Calculated properties

GGA-PBE predicts that Ti2ZnN2 in P4mm has a volume of 15.2 Å³ per atom.
GGA-PBEsol predicts that Mg3MnZn2O6 in P3m1 (remark: not the ground state) has a density of states within about 0.4 eV of the Fermi level of 0.044 states/eV per atom, a spin polarisation near the Fermi level of 61.50 % and a largest spin moment on one atom of 3.814 μB.
PET-OMat-S (machine-learned potential) predicts that NiCuSnBi in P3m1 (remark: without LO-TO splitting) has a highest zone-center phonon frequency of 222 cm⁻¹.
GGA-PBE predicts that Mo2CoNiSi8 in P2/m has a shortest distance from Mo to its first shell of neighbours of 2.542 Å and a longest distance from Mo to its first shell of neighbours of 2.743 Å.
HSE06@PBE predicts that ordered Sn0.0625Ge0.0625Si0.875 in P-42m (+4.5% uniaxial strain along [001], other dimensions held) has a calculated band gap of 0.79 eV.
SevenNet-0 (machine-learned potential) gives Ca2PbF6 in P-3m1 (-0.5% biaxial strain in the (11-20) plane) a volume of 15.1 Å³ per atom.
MACE-MPA-0+D3(BJ) (machine-learned potential) gives Cd2SnGeO6 in R3 (remark: without LO-TO splitting) a highest zone-center phonon frequency of 705 cm⁻¹.
HSEsol gives berthierite (FeSb2S4) in Pnma (at 2 GPa) a calculated smallest direct gap of 1.839 eV.
SevenNet-l3i5 (machine-learned potential) predicts that VCrRu2N4 in P3m1 (remark: doubtful: it relaxed to a cell whose proportions differ from the given one's by over 8%; without LO-TO splitting) has a highest zone-center phonon frequency of 788 cm⁻¹.
revTPSS gives CsTlTiF6 in P3m1 (-3% uniaxial strain along [11-20]) a calculated band gap of 4.04 eV.
GGA-PBEsol gives a sheet of NbSe2 a lattice constant a of 3.420 Å, a mean distance to the nearest neighbour of 2.587 Å and a height between the outermost atoms of 3.343 Å.
GGA-PBE predicts that Ru11Co in Pmm2 (remark: doubtful) has a largest spin moment on one atom of 0.999 μB.
GGA-PBEsol gives In2GaBi3 in C222 (-1.6% biaxial strain in the (100) plane) a longest distance from In to its first shell of neighbours of 3.767 Å and a strain normal to the (100) plane of 1.673 %.
HSE06 predicts that sinoite (Si2N2O) (-1.6% biaxial strain in the (001) plane) has a calculated smallest direct gap of 6.789 eV.
LDA (VWN) gives FePdPt2 in P4/mmm (remark: not the ground state) a net magnetic moment of 1.05 μB per atom.
PBE+U predicts that Li2Co3VO8 in R-3m has a largest spin moment on one atom of 0.000 μB.